* monoclinic Li4MgPoO6 (space group No. 5): r2SCAN hole mass (at 5° from [101]) 1.3 m_e, hole mass (along b) 3.4 m_e, hole mass (at 5° from [10−1]) 6.1 m_e